First-principles data

At the r²SCAN level, BaKI3 (space group Pnma) shows a CBM effective mass of 0.35 m_0. At the GGA-PBEsol level, InAl2As2Sb (space group Cm) shows a CBM effective mass of 0.05 m_0. According to GGA-PBEsol, a sheet of germanium monoxide has a CBM effective mass of 0.40 m_0. At the GGA-PBE level, calcite-type sodium nitrate (ε_biax = +1.5% in the (11-20) plane) (remark: doubtful: the differences between the cells may be largely numerical noise or rounding) shows a CBM effective mass of 2.38 m_0. According to PBEsol+D3(BJ), Ga6Al2P7As (space group P3m1) has a CBM effective mass of 0.29 m_0. At the LDA+SOC level, HfSnS4 (space group P-3m1) (at 0.5 GPa) shows a CBM effective mass of 0.42 m_0. According to GGA-PBE, KCsTeCl6 (space group F-43m) (ε_biax = +4.5% in the (111) plane) (remark: doubtful) has a CBM effective mass of 0.77 m_0. According to SCAN, ordered Al0.75In0.25N (space group I4/mmm) (lattice fixed to that of Sc3InN4) has a CBM effective mass of 0.15 m_0. According to SCAN, ordered W0.5Mo0.5S2 (space group P-6m2) has a CBM effective mass of 0.64 m_0. Experiment gives SiO2 (amorphous) an electron mass of 0.5 m_e (film, tunnelling effective mass, thermally grown thin oxide, Fowler-Nordheim tunnelling). According to rev-vdW-DF2, silica (space group I41/amd) has a CBM effective mass of 0.42 m_0. At the TASK level, ordered ZnTe0.5S0.25Se0.25 (space group Amm2) shows a CBM effective mass of 0.21 m_0. According to LAK, Sn2PbBaO6 (space group Amm2) has a CBM effective mass of 0.26 m_0. According to vdW-DF-cx, elpasolite Rb2NaYF6 (space group Fm-3m) has a CBM effective mass of 0.51 m_0. At the GGA-PBEsol level, Sr3O2S (space group P-3m1) shows a CBM effective mass of 0.46 m_0. At the GGA-PBEsol level, TiGeSi2N4O2 (space group P1) (uniaxial strain ∥ [010]: +2%) (remark: doubtful) shows a CBM effective mass of 1.43 m_0. According to optB88-vdW, ordered Mg0.5Zn0.5FeF5 (space group C2) (remark: not the ground state; doubtful) has a CBM effective mass of 6.51 m_0.